Simulation summary

compound & symmetry & theory & net magnetization [μB/atom] \\
\hline
TlAsO$_{3}$ & P-31m, #162 & HSE06 & 0.0 \\